Simulation summary

Calculations on the band of the O-H stretch of OH bonded to Ga and In (one mode per cell) at the reacting site before the step O-HfCl3* + H2O → O-HfCl2(OH)* + HCl (earlier: HfCl4 binds at O-H and loses Cl as HCl) on amorphous InGaZnO₄ slab bearing 6.9 OH per square nanometer of surface (in-plane cell area of 1.2 nm²) with DFT (PBEsol) (remark: such values missed their lab check in r2SCAN+rVV10; one small patch, and a learned potential made the glass; other bonds also changed, which the equation doesn't show) yield a harmonic wavenumber of 3664 cm-1. Calculations on an O atom (in C4H10O2Sb; bonded to C and Sb; one of 2 alike) of the adsorbed product of the step Si-H* + Sb(OEt)3 → Si-Sb(OEt)2* + EtOH on H-covered Si(100)-p(2×1) with all dimers doubly occupied (one H per dimer Si) (at a coverage of 0.85/nm²) with HSE06 ΔSCF on r²SCAN+rVV10 geometries (remark: its lab check passed, but had no case like this; the product may have lower forms; less sure, as electrons probably drifted into a level that the hole pulls down) yield a core-level O 1s binding energy (from the vacuum level of the adsorbate-free surface, calibrated to one measured line) of 535.62 eV. With harmonic transition-state theory on optB88-vdW//rev-vdW-DF2, we obtain for the reaction Al(C2H5)3* → Al(C2H5)2* + C2H5* on Al/Ni-terminated NiAl(110) precovered with 1.2 iPr-amd per nm² (1.64 nm² cell, iPr-amd: N,N'-diisopropylacetamidinate) (remark: the same calculation in rev-vdW-DF2 missed its lab check on clean surfaces' barriers; an earlier saddle may be higher; may be too fast, as any rise to the separated fragments isn't counted) a log10 of the reaction probability per collision from the gas (300 °C, if the layer doesn't block it) of -4.2. With hybrid DFT (HSE06), we obtain for S on O's site next to a vacancy of Hf in monoclinic HfO2 in P21/c (charge -1, spin 1/2, on the O site with 3 Hf at a mean 2.08 Å, about C1 symmetry, nucleus: O with 3 Hf at 2.05 to 2.10 Å, 2.76 Å from the atom with the most spin) (remark: this charge is never the stable one) a net p spin on the atom (in its PAW sphere) of 0.008 electrons.